cubic Y2O3, Al_Y-N_O pair / PBE0 / binding energy Eb (positive = bound) for (Al_Y-N_O)^{••••} formed from Al_Y^{×} + N_O^{••••} 2.18 eV / binding energy Eb (positive = bound) for (Al_Y-N_O)^{•••} formed from Al_Y^{×} + N_O^{•••} 2.33 eV / binding energy Eb (positive = bound) for (Al_Y-N_O)^{••} formed from Al_Y^{×} + N_O^{••} 1.67 eV / binding energy Eb (positive = bound) for (Al_Y-N_O)^{×} formed from Al_Y^{×} + N_O^{×} 0.63 eV / binding energy Eb (positive = bound) for (Al_Y-N_O)′ formed from Al_Y^{×} + N_O′ 0.28 eV
monoclinic ZrO2 in P2_1/c, Ca_Zr-Y_Zr pair / HSE06 (remark: the host may rearrange around Ca_Zr–Y_Zr(0); the host may rearrange around Ca_Zr(0); the host may rearrange around Y_Zr(+1)) / binding energy Eb (positive = bound) for Fermi level at the host's own trapped hole's level 0.69 eV